First-principles data

CCSD(T)//ωB97X-D3(BJ) gives the gas-phase dissociative electron attachment e⁻ + Co(CO)(NO)(CNMe) → Co(NO)(CNMe)⁻ + CO (CNMe: methyl isocyanide) (remark: not checked against measurements; some of this molecule's thresholds have a large triples correction) a thermochemical threshold Eth(0 K) of 0.64 eV.
ωB97M-V//ωB97X-D3(BJ) predicts that the gas-phase dissociative electron attachment e⁻ + Cr(CO)4(NMe3) → Cr(CO)4⁻ + NMe3 (remark: not checked against measurements) has a thermochemical threshold Eth(0 K) of -0.09 eV.
CCSD(T)//ωB97X-D3(BJ) predicts that the gas-phase dissociative ionization e⁻ + Se(NH2)(OtBu) → Se(OtBu) + NH2⁺ + 2 e⁻ (remark: not checked against measurements) has a thermochemical threshold Eth(0 K) of 13.69 eV.
r2SCAN-D4//ωB97X-D3(BJ) predicts that the gas-phase ion-pair formation e⁻ + SiCl(NMe2)2 → SiCl(NMe2)⁻ + NMe2⁺ (rearranged) + e⁻ (remark: not checked against measurements) has a thermochemical threshold Eth(0 K) of 7.59 eV.
r2SCAN-D4//ωB97X-D3(BJ) gives the gas-phase dissociative ionization e⁻ + PMe2(OiPr) → PMe(OiPr) + CH3⁺ + 2 e⁻ (remark: not checked against measurements) a thermochemical threshold Eth(0 K) of 12.88 eV.
PBE0-D3(BJ)//ωB97X-D3(BJ) gives the gas-phase dissociative electron attachment e⁻ + TeMePh → TeMe + Ph⁻ (remark: not checked against measurements) a thermochemical threshold Eth(0 K) of 1.73 eV.
PBE0-D3(BJ)//ωB97X-D3(BJ) gives the gas-phase ion-pair formation e⁻ + SbMe2(tBu) → SbMe(tBu)⁺ + CH3⁻ + e⁻ (remark: not checked against measurements) a thermochemical threshold Eth(0 K) of 9.68 eV.
ωB97M-V//ωB97X-D3(BJ) predicts that the gas-phase dissociative ionization e⁻ + Re(NMe2) → Re + NMe2⁺ (rearranged) + 2 e⁻ (remark: not checked against measurements) has a thermochemical threshold Eth(0 K) of 7.93 eV.
PBE0-D3(BJ)//ωB97X-D3(BJ) predicts that the gas-phase ion-pair formation e⁻ + SeMe(tBu) → Se(tBu)⁻ + CH3⁺ + e⁻ (remark: not checked against measurements) has a thermochemical threshold Eth(0 K) of 10.81 eV.
CCSD(T)//ωB97X-D3(BJ) predicts that the gas-phase dissociative electron attachment e⁻ + YCl3(NHMe2) → YCl2(NHMe2)⁻ + Cl (remark: not checked against measurements) has a thermochemical threshold Eth(0 K) of 4.85 eV.
r2SCAN-D4//ωB97X-D3(BJ) gives the dissociative ionization of the gas-phase tetrahydrofuran adduct LaCl3·thf by electron impact into Cl⁺, neutral LaCl2·thf and 2 electrons (thf: tetrahydrofuran) (remark: not checked against measurements) a thermochemical threshold Eth(0 K) of 18.57 eV.
PBE0-D3(BJ)//ωB97X-D3(BJ) predicts that the gas-phase dissociative ionization e⁻ + InH2(NMe2) → InH2 + NMe2⁺ (rearranged) + 2 e⁻ (remark: not checked against measurements) has a thermochemical threshold Eth(0 K) of 8.45 eV.